crystal; symmetry; method; result
Mn2OSe; I-42d, no. 122; r2SCAN+rVV10; "average altermagnetic spin splitting 0.076 eV; E(lowest non-altermagnetic order) − E(lowest altermagnetic order) 5.8 meV per magnetic atom"
ferrous oxide (FeO); C2/m, no. 12; r2SCAN+U; "average altermagnetic spin splitting 0.000 eV; maximal altermagnetic spin-splitting energy 0.00 eV; spin polarisation of the current along its most favourable direction 0.0 %"
manganese chloride (MnCl2); Pnnm, no. 58; r2SCAN+U; "average altermagnetic spin splitting 0.091 eV; E(lowest non-altermagnetic order) − E(lowest altermagnetic order) 13.1 meV per magnetic atom"
Li2Cu2Co5O10; P-3m1, no. 164; r2SCAN meta-GGA; "average altermagnetic spin splitting 0.000 eV; maximal altermagnetic spin-splitting energy 0.00 eV; spin polarisation of the current along its most favourable direction 0.0 %"